| Crystal | Space group | System | Theory | Remark | Result | lab value |
|---|---|---|---|---|---|---|
| orthorhombic ZrAsTe (001) | Immm, No. 71 | - | r2SCAN+rVV10 | - | γ_surf 0.72 J/m^2 | - |
| orthorhombic Li2SiTe3 | Cmc21, No. 36 | - | r2SCAN+rVV10 | - | formation energy from the elements -0.61 eV/atom | - |
| tetragonal palladium phosphide (Pd6P) | P4/mmm, No. 123 | (111) surface | r2SCAN meta-GGA | - | vacuum work function 5.00 eV | - |
| trigonal rubidium hexafluorohafnate(IV) | P-3m1, No. 164 | - | r2SCAN meta-GGA | - | calculated band gap 8.18 eV | - |
| rhombohedral Y3S2F5 | R-3m, No. 166 | - | r2SCAN meta-GGA | - | magnetic moment per atom 0.00 μB per atom | - |
| MoS2: monolayer MoS2 with 1 C and 1 H added, and 3 S removed, structure 5267a7 | - | - | PBEsol | - | energy referenced to the starting point 0.54 eV | - |
| orthorhombic Ba2InSbSe5 (021) | Cmc21, No. 36 | - | r2SCAN+rVV10 | may be polar | γ_surf 0.62 J/m^2 | - |
| triclinic Cs2Li2SiO4 | P-1, No. 2 | O interstitial (O_i) | r2SCAN meta-GGA | - | O binding energy (one added atom) -0.13 eV; volume change on inserting one O atom 6.4 Å3; net spin moment change of the simulation cell after inserting one oxygen atom 0.00 Bohr magnetons | - |
| orthorhombic zirconium pentatelluride | Cmcm, No. 63 | - | r2SCAN+rVV10 | - | calculated density 5.95 g/cm^3; energy relative to competing phases -19 meV per atom; E_coh 3.66 eV/atom; DOS at EF 0.03 per eV per atom | density = 6.102 g/cm³ (X-ray lattice constants) |
| tetragonal yttrium silver sulfide (YAgS2) | I41md, No. 109 | - | HSE06 hybrid DFT | - | calculated band gap 1.89 eV | - |
| orthorhombic strontium nickel silicide (SrNiSi) | Pnma, No. 62 | - | r2SCAN meta-GGA | - | V/N 22.7 A^3/atom | - |
| orthorhombic CaMgSiS4 | Pnma, No. 62 | - | r2SCAN+U, at the excited state's structure | - | E_CBM − E(Eu²⁺ 5d) 0.41 eV | - |